Simulation summary

compound	case	theory	remark	result
α-cristobalite SiO2(101) with 4.9 single Si-OH groups per nm²	reaction O-Mn(C5H5)* + H2O → O-Mn(OH)* + CpH (co-reactant's ligand exchange; following O-H* + MnCp2 → O-Mn(C5H5)* + CpH; the grafted Mn is bonded to one O and one OH of the surface), A = 1.63 nm² per surface cell	transition-state theory on HSE06-D3(BJ)//r2SCAN+rVV10	r2SCAN+rVV10 missed its lab check on barriers; a lower path may exist; the products lie above the transition state; the reference surface isn't in its lowest form; the reference surface relaxed to a lower form	log10 of the reaction rate per free site in s⁻¹ from the gas at 1 Torr and 100 °C 2.5; log10 of the reaction rate per free site in s⁻¹ from the gas at 1 Torr and 200 °C 2.3; log10 of the reaction rate per free site in s⁻¹ from the gas at 1 Torr and 300 °C 2.2; log10 of the reaction rate per free site in s⁻¹ from the gas at 1 Torr and 400 °C 2.2; log10 of the rate coefficient in s⁻¹ for crossing the barrier out of the adsorbed state at 100 °C 4.4; log10 of the rate coefficient in s⁻¹ for crossing the barrier out of the adsorbed state at 200 °C 6.1
an adlayer of atomic Cu on Al/Cu-terminated θ-CuAl2(101)	1.41 nm² cell	optB88-vdW//rev-vdW-DF2	not checked against measurements; the surface itself rearranges	average formation energy per adsorbate with respect to solid Cu, 6.4 adsorbates/nm² -0.11 eV; average formation energy per adsorbate with respect to solid Cu, 23.4 adsorbates/nm² 0.08 eV
ZB gallium monoarsenide	V_As–Zn_Ga complex, total magnetic moment 1 μB for q = -1 and 0 μB for q = -2	DFT-HSE06	one charge is never the lowest (negative U); the carrier moves to other atoms on the way, and a lower barrier may exist; one vibration describes it poorly; from an extrapolated curve; such barriers missed their lab check, and real ones can be far lower	classical hole capture barrier at charge -2 from the configuration coordinate diagram 2.27 eV
Ni(iPr-dad)2 adsorbed on Ni/Si-terminated NiSi(111) precovered with 3.9 CH3 per nm²	1.54 nm² cell, iPr-dad: 1,4-diisopropyl-1,4-diazabutadiene	r2SCAN+rVV10//rev-vdW-DF2	the same calculation in rev-vdW-DF2 missed its lab check on clean surfaces	E_ads (negative if bound) -0.94 eV
amorphous phase of SrTiO3	reaction Sr-O + NH3 → Sr-NH2 + H-O of one molecule with one Sr-O bond, at one 2.54 Å bond chosen for a low-lying TS, where the attacked Sr has 6 O neighbors and the leaving O has 1 Ti and 3 Sr, at 98°, 109° and 133° to the bond	transition-state theory on r2SCAN+rVV10	not checked against measurements; a learned potential made the glass; other bonds change too; the search is unsure in glasses with a metal; the attacked bond doesn't fully break; no tunnelling or back reaction	lg k at 400 °C (rate constant k in s⁻¹, reactant molecule already beside the bond) 9.8; decadic logarithm of the rate in s⁻¹, normalised per bond, with the dissolved molecules in equilibrium with 1 bar of gas at 400 °C 3.3; lg k at 900 °C (rate constant k in s⁻¹, reactant molecule already beside the bond) 11.2; decadic logarithm of the rate in s⁻¹, normalised per bond, with the dissolved molecules in equilibrium with 1 bar of gas at 900 °C 3.9
amorphous phase of Sc2O3	one Kr atom, at one cell's bottleneck, in a ring of 5 Sc and 5 O atoms, centred 0.7 Å from the nearest atom of the undisturbed glass, closest contact Kr to Sc 2.52 Å, at the transition state	r2SCAN+rVV10	a learned potential made the glass; bonds of the glass change; counted from a lower form of the glass; one of the path's saddles is unconfirmed, so the barrier may be too low; a lower path may be missing	Bader topological charge of Kr -0.01 e; max. glass-atom displacement 2.22 Å; glass strain energy 3.87 eV
gaseous InCl2Br	name: bromodichloroindium	binary-encounter-Bethe (BEB) theory on G0W0 levels//ωB97X-D3(BJ)	not checked against measurements	electron-impact ionisation rate coefficient for Maxwellian electrons at kT = 2 eV 2.9e-16 m³/s; electron-impact ionisation rate coefficient for Maxwellian electrons at kT = 3 eV 2.9e-15 m³/s; electron-impact ionisation rate coefficient for Maxwellian electrons at kT = 5 eV 2e-14 m³/s; electron-impact ionisation rate coefficient for Maxwellian electrons at kT = 10 eV 1.1e-13 m³/s
an O vacancy near the interface of Si4O5N2 on Si(001)	1.9 Å into the amorphous Si4O5N2 from interface 1, total charge 0, reaction: Si-Si + HF → Si-F + H-Si	r2SCAN+rVV10	one path at one site in one model; not checked against measurements	formation energy of the initial state from the neutral site and gas-phase HF 0.10 eV; apparent activation energy relative to the separated neutral site and gas-phase HF 0.71 eV; energy of the final state with respect to the neutral site plus free HF -1.49 eV